First-principles data

Crystal, Symmetry, Method, Remark, Result, lab value
Ca23PbGe4O32, Cmmm, HSE06, -, volume per atom 14 Å³/atom, -
lanthanum(III) sulfide (La2S3), Pnma, HSE06+D3, -, calculated Eg^dir 1.61 eV; calculated E_gap with SO coupling 1.56 eV; density 5.20 g/cm³; E_hull (compound itself excluded from the hull) -100 meV/atom, "density 4.93 g/cm³ (type A); La2S3 (phase not stated): band gap 2.91 eV; La2S3 (γ, Th3P4-defect structure, I-43d): optical gap 2.9 eV"
BaEr2Te4, Pnma, HSE06, 4f levels left out, calculated E_gap 1.3 eV, -
Cu3Au-type PdCu3(111), -, the study of adsorption in HSE06+D4 (starting from r2SCAN's structures), -, adsorption energy of sulfur from HSE06 with the D4 dispersion correction -1.30 eV, -
Tb2Ir2Pb, C2/c, r2SCAN, 4f moments left out, magnetic moment per atom 0.0 Bohr magnetons per atom, -
Zr5Ge4, P41212, r2SCAN, -, bulk elastic modulus 132 GPa, -
Sc2GaTe, P63/mmc, r2SCAN, -, magnetic moment per atom 0.0 Bohr magnetons per atom, -
Li24RuNb7O32, R3m, r2SCAN, -, volume per atom 9 Å³/atom, -